| Compound | Space group | Method | Volume per atom [Å3/atom] |
|---|---|---|---|
| Ag4O12Sn3Zn4 | #156 | HSE06 | 13.8 |